Simulation summary

Task: estimate the r2SCAN fit to orders result for Ba11Gd4O17 (R-3m) (transition: Néel).
Answer: Curie–Weiss temperature ΘCW from exchange parameters fitted to magnetic orderings -21 K